DFT results

Crystal & Symmetry & Case & Functional & Result \\
\hline
InAlAsP & P3m1 & (11-20) surface, 4.1 Å film & r²SCAN & average nearest-neighbor distance ⟨d_NN⟩ 2.373 Å; film thickness (nucleus to nucleus) 2.493 Å; shortest interatomic distance 2.307 Å \\
Na3Cl2Br & I4/mmm & (110) facet, film thickness 8.6 Å & PBE0@PBE & electron affinity χ 1.19 eV \\